Computed values

Crystal	Case	Functional	Remark	Ionisation energy from the bulk band edge (mean of both faces) [eV]
a free-standing (101) film of 2 cation layers cut from tetragonal (P42/nmc) HfO2	indexed on a 3.6 × 3.6 × 5.2 Å cell, bare	r2SCAN+rVV10	the same calculation in HSE06 missed its lab check; the k-mesh can miss a band edge	7.73